First-principles data

## rhodium (100) (Fm-3m)/ZrRh3 (100) (Pm-3m) junction, fit 2
r²SCAN+rVV10 results
work of separation W_sep: 6.02 J m-2
shortest interfacial contact distance: 2.77 Å
work function difference (film minus the substrate): 0.653 eV

## dicalcium silicate (110) (Pnma)/bismuth vanadate (110) (C2/c) junction
r²SCAN+rVV10 results
work of separation W_sep: 1.15 J m-2
shortest interfacial contact distance: 2.19 Å
interface dipole (ID): -2.27 eV

## YCuS2 (100) (Pnma) covered by platinum (111) (Fm-3m)
r²SCAN+rVV10 with HSE06 band edges results
remark: this method failed a lab check: a barrier's change between two metals on one substrate
barrier height ΦBn: 1.05 eV
barrier height ΦBp: 1.61 eV

## tin (100) (I4_1/amd)/cobalt monogermanide (001) (C2/m) junction, fit 3
r²SCAN+rVV10 results
shortest interfacial contact distance: 2.40 Å
work function difference (film minus the substrate): 0.0748 eV

## 1L-InSe supported on ruthenium (0001)
r²SCAN+rVV10 with HSE06 band edges results
remark: this method failed a lab check: a barrier's change between two contacts, against spectra
barrier height ΦBn: 0.408 eV
barrier height ΦBp: 2.00 eV

## PbGa2O4 [Ama2], (111) surface
r2SCAN results
γ_surf: 1.06 J m-2

## copper (100) (Fm-3m)/La3TaO7 (100) (Cmcm) junction
r²SCAN+rVV10 results
remark: this method failed a lab check: work of separation
work of separation W_sep: 0.724 J m-2

## ScNi2 (110) (Fd-3m)/tungsten (110) (Im-3m) junction
r²SCAN+rVV10 results
work of separation W_sep: 4.64 J m-2
shortest interfacial contact distance: 2.27 Å
work function difference (film minus the substrate): -0.689 eV

## niobium ditelluride (20-1) (C2/m)/potassium chloride (110) (Fm-3m) junction
r²SCAN+rVV10 results
shortest interfacial contact distance: 3.47 Å
interface dipole (ID): 0.296 eV

## tantalum dioxide (100) (P4_2/mnm)/hafnium oxide (100) (P4_2/nmc) junction, fit 2
r²SCAN+rVV10 results
remark: this method failed a lab check: work of separation
work of separation W_sep: 1.70 J m-2

## InGaN2 (100) (Pmc2_1) [wurtzite (11-20)]/zinc oxide (11-20) (P6_3mc) junction, fit 2
r²SCAN+rVV10 results
work of separation W_sep: 3.42 J m-2
shortest interfacial contact distance: 1.93 Å
interface dipole (ID): 0.595 eV

## La0.5Ta0.5O1.71N0.19 in contact with 4H-SiC
dielectric-dependent PBE0 results
remark: a learned potential made the glass
calculated band gap of the dielectric: 4.93 eV

## Ba4Sb2O (101) (I4/mmm)/disilicon dinitride oxide (110) (Cmc2_1) junction
r²SCAN+rVV10 results
work of separation W_sep: 2.31 J m-2
shortest interfacial contact distance: 1.60 Å
interface dipole (ID): -2.89 eV

## Fm-3m Cu(100) on Cmcm HfTe5(010)
r²SCAN+rVV10 results
work of separation W_sep: 0.918 J m-2
shortest interfacial contact distance: 2.42 Å
work function difference (film minus the substrate): 0.122 eV

## aluminum (110) (Fm-3m)/yttrium tantalate (001) (P2/c) junction, fit 4
r²SCAN+rVV10 results
remark: this method failed a lab check: work of separation
work of separation W_sep: 1.10 J m-2

## tungsten ditelluride (001) (Pmn2_1)/cadmium selenide (110) (F-43m) junction
r²SCAN+rVV10 results
remark: this method failed a lab check: work of separation
work of separation W_sep: 0.231 J m-2